Computed values

Within HSE06 hybrid DFT, Bi4La5KTe2 in No. 164 is found to have a calculated VBM–CBM gap of 0.00 eV.
CrAl2HgCl8 in No. 81 was studied in r2SCAN+U, where its maximum atomic magnetic moment μ_max equals 3.38 μ_B, its μ_0M equals 0.00 T and its energy of the lowest non-ferromagnetic order relative to the ferromagnetic state equals -66 meV per magnetic atom.
CaEuGd2O5 in Cmcm was studied in DFT (PBE), where its ρ equals 7.08 g/cm3, its E_hull (compound itself excluded from the hull) equals 43 meV/atom, its crystal binding energy relative to isolated atoms equals 6.14 eV atom⁻¹ and its electronic density of states at the Fermi level N(E_F) equals 0.13 per eV per atom.
Within r2SCAN+U+rVV10, Mn2BaO4 in No. 40 is found to have a ρ of 5.70 g/cm3.